First-principles data

According to DFT (r2SCAN), Mg12GaP3N4 (P4/mmm) has a volume of 14.6 Å³/atom.